{"formula": "polar orthorhombic (Pca21) Hf₀.₅Zr₀.₅O₂ with Ti on 12.5% of the cation sites", "case": "fully relaxed, one Hf₁₄Zr₁₄Ti₄O₆₄ special quasirandom structure (SQS), single-domain, x_1 along the long axis and x_3 along P, with P referenced to fluorite", "xc": "hybrid DFT (HSE06)", "remark": "not checked against measurements", "piezoelectric constant e31 [C/m²]": -5.73, "piezoelectric constant e32 [C/m²]": -3.47, "piezoelectric constant e15 [C/m²]": -0.78, "piezoelectric constant e24 [C/m²]": 0.36}
{"formula": "polar orthorhombic (Pca21) Hf₀.₅Zr₀.₅O₂ with Ce on 25% of the cation sites", "case": "fully relaxed, one Hf₁₂Zr₁₂Ce₈O₆₄ special quasirandom structure (SQS), single-domain, x_1 along the long axis and x_3 along P, with P referenced to fluorite", "xc": "DFT (r2SCAN)", "remark": "not checked against measurements", "piezoelectric constant e31 [C/m²]": -1.10, "piezoelectric constant e32 [C/m²]": -1.20, "piezoelectric constant e15 [C/m²]": -0.13, "piezoelectric constant e24 [C/m²]": 0.69}
{"formula": "polar orthorhombic (Pca21) Hf₀.₅Zr₀.₅O₂ with Ge on 6.25% of the cation sites", "case": "one Hf₁₅Zr₁₅Ge₂O₆₄ quasi-random supercell as a single-domain (111) film, equibiaxial strain of +2%, Voigt axes set with 1 on the long axis and 3 on the polarization vector counted from the fluorite structure", "xc": "DFT (r2SCAN)", "remark": "not checked against measurements", "piezoelectric constant e31 [C/m²]": -6.15, "piezoelectric constant e32 [C/m²]": -3.66, "piezoelectric constant e15 [C/m²]": -0.79, "piezoelectric constant e24 [C/m²]": 0.74}
{"formula": "wurtzite AlN with B on 16.7% of the cation sites", "case": "(0001) film at -1% biaxial strain, one quasi-random Al40B8N48 cell, single domain", "xc": "r²SCAN+rVV10", "remark": "not checked against measurements", "piezoelectric constant e31 [C/m²]": -0.51, "piezoelectric constant e15 [C/m²]": -0.26, "piezoelectric constant e31,f of a clamped film [C/m²]": -0.73}
{"formula": "polar orthorhombic (Pca21) Hf₀.₅Zr₀.₅O₂ with Si on 9.38% of the cation sites", "case": "fully relaxed, one Zr₁₅Hf₁₄Si₃O₆₄ special quasirandom structure (SQS), single-domain, x_1 along the long axis and x_3 along P, with P referenced to fluorite", "xc": "DFT-PBEsol", "remark": "not checked against measurements", "piezoelectric constant e31 [C/m²]": -2.73, "piezoelectric constant e32 [C/m²]": -2.17, "piezoelectric constant e15 [C/m²]": -0.63, "piezoelectric constant e24 [C/m²]": 1.04}
{"formula": "Gd-doped polar orthorhombic ZrO₂ (Pca2₁) with Gd on 18.8% of cation sites and charge-compensating vacancies on 4.69% of O sites", "case": "fully relaxed, one Zr₂₆Gd₆O₆₁ special quasirandom structure (SQS), single-domain, x_1 along the long axis and x_3 along P, with P referenced to fluorite", "xc": "DFT-PBEsol", "remark": "not checked against measurements; the polar phase is strongly distorted; a more distorted form of the stress-free polar phase is lower; linear only in small strains", "piezoelectric constant e31 [C/m²]": 0.40, "piezoelectric constant e32 [C/m²]": -0.28, "piezoelectric constant e15 [C/m²]": 0.19, "piezoelectric constant e24 [C/m²]": 0.80}
{"formula": "polar orthorhombic (Pca21) ZrO2 with La on 12.5% of the cation sites and compensating vacancies on 3.12% of the O sites", "case": "stress-free, one quasi-random Zr28La4O62 cell, single domain, axis 1 the long one and 3 along the polarization as counted from fluorite", "xc": "DFT (r2SCAN)", "remark": "not checked against measurements; the polar phase is strongly distorted", "piezoelectric constant e31 [C/m²]": -0.54, "piezoelectric constant e32 [C/m²]": -0.78, "piezoelectric constant e15 [C/m²]": 0.04, "piezoelectric constant e24 [C/m²]": 0.70}
{"formula": "N-doped Pca2₁ Hf₀.₅Zr₀.₅O₂ with N substituting on 6.25% of the anion sublattice and compensating O vacancies on 3.12% of O sites", "case": "fully relaxed, one Hf₁₆Zr₁₆O₅₈N₄ special quasirandom structure (SQS), single-domain, x_1 along the long axis and x_3 along P, with P referenced to fluorite", "xc": "r²SCAN+rVV10", "remark": "not checked against measurements", "piezoelectric constant e31 [C/m²]": 0.09, "piezoelectric constant e32 [C/m²]": -1.09, "piezoelectric constant e15 [C/m²]": -0.02, "piezoelectric constant e24 [C/m²]": 1.00}
{"formula": "polar orthorhombic (Pca21) ZrO₂ with Ti on 25% of the cation sites", "case": "fully relaxed, one Zr₂₄Ti₈O₆₄ special quasirandom structure (SQS), single-domain, x_1 along the long axis and x_3 along P, with P referenced to fluorite", "xc": "DFT-PBEsol", "remark": "not checked against measurements", "piezoelectric constant e31 [C/m²]": -4.74, "piezoelectric constant e32 [C/m²]": -3.37, "piezoelectric constant e15 [C/m²]": -1.01, "piezoelectric constant e24 [C/m²]": 0.85}
{"formula": "Al-doped polar orthorhombic ZrO₂ (Pca2₁) with Al on 6.25% of cation sites and charge-compensating vacancies on 1.56% of O sites", "case": "one Zr₃₀Al₂O₆₃ quasi-random supercell as a single-domain (001) film, equibiaxial strain of -2%, Voigt axes set with 1 on the long axis and 3 on the polarization vector counted from the fluorite structure", "xc": "DFT (r2SCAN)", "remark": "not checked against measurements", "piezoelectric constant e31 [C/m²]": -1.14, "piezoelectric constant e32 [C/m²]": -2.05, "piezoelectric constant e15 [C/m²]": -0.22, "piezoelectric constant e24 [C/m²]": 1.07}
{"formula": "charge-compensated La/Si co-doped polar orthorhombic Hf₀.₅Zr₀.₅O₂ (Pca2_1) with La on 12.5% and Si on 6.25% of cation sites and vacancies on 3.12% of O sites", "case": "fully relaxed, one Hf₁₃Zr₁₃La₄Si₂O₆₂ special quasirandom structure (SQS), single-domain, x_1 along the long axis and x_3 along P, with P referenced to fluorite", "xc": "DFT (r2SCAN)", "remark": "not checked against measurements; the polar phase is strongly distorted", "piezoelectric constant e31 [C/m²]": -0.75, "piezoelectric constant e32 [C/m²]": -0.82, "piezoelectric constant e15 [C/m²]": -0.10, "piezoelectric constant e24 [C/m²]": 0.46}
{"formula": "polar orthorhombic (Pca21) ZrO2 with Ti on 6.25% of the cation sites", "case": "(001) film at -3% biaxial strain, one quasi-random Zr30Ti2O64 cell, single domain, axis 1 the long one and 3 along the polarization as counted from fluorite", "xc": "DFT (LDA)", "remark": "not checked against measurements", "piezoelectric constant e31 [C/m²]": -0.52, "piezoelectric constant e32 [C/m²]": -2.15, "piezoelectric constant e15 [C/m²]": 0.02, "piezoelectric constant e24 [C/m²]": 1.03}
{"formula": "Yb-doped polar orthorhombic ZrO₂ (Pca2₁) with Yb on 12.5% of cation sites and charge-compensating vacancies on 3.12% of O sites", "case": "fully relaxed, one Zr₂₈Yb₄O₆₂ special quasirandom structure (SQS), single-domain, x_1 along the long axis and x_3 along P, with P referenced to fluorite", "xc": "DFT-PBEsol", "remark": "not checked against measurements", "piezoelectric constant e31 [C/m²]": 0.47, "piezoelectric constant e32 [C/m²]": -1.15, "piezoelectric constant e15 [C/m²]": 0.03, "piezoelectric constant e24 [C/m²]": 1.05}
{"formula": "polar Pca2₁ Hf₀.₅Zr₀.₅O₂ with cation-site fractions of 6.25% Ge and 6.25% Ti", "case": "fully relaxed, one Hf₁₄Zr₁₄Ge₂Ti₂O₆₄ special quasirandom structure (SQS), single-domain, x_1 along the long axis and x_3 along P, with P referenced to fluorite", "xc": "DFT-PBEsol", "remark": "not checked against measurements", "piezoelectric constant e31 [C/m²]": -3.02, "piezoelectric constant e32 [C/m²]": -2.16, "piezoelectric constant e15 [C/m²]": -0.46, "piezoelectric constant e24 [C/m²]": 0.89}
{"formula": "polar orthorhombic (Pca21) Hf0.5Zr0.5O2 with Y on 12.5% of the cation sites, Ge on 6.25% of the cation sites and compensating vacancies on 3.12% of the O sites", "case": "stress-free, one quasi-random Hf13Zr13Y4Ge2O62 cell, single domain, axis 1 the long one and 3 along the polarization as counted from fluorite", "xc": "DFT (r2SCAN)", "remark": "not checked against measurements", "piezoelectric constant e31 [C/m²]": -1.04, "piezoelectric constant e32 [C/m²]": -1.00, "piezoelectric constant e15 [C/m²]": 0.01, "piezoelectric constant e24 [C/m²]": 0.69}
{"formula": "polar orthorhombic (Pca21) ZrO2 with Be on 3.12% of the cation sites and compensating vacancies on 1.56% of the O sites", "case": "(111) film at 0% biaxial strain, one quasi-random Zr31BeO63 cell, single domain, axis 1 the long one and 3 along the polarization as counted from fluorite", "xc": "DFT-PBEsol", "remark": "not checked against measurements", "piezoelectric constant e31 [C/m²]": -1.18, "piezoelectric constant e32 [C/m²]": -2.61, "piezoelectric constant e15 [C/m²]": 0.19, "piezoelectric constant e24 [C/m²]": 0.88}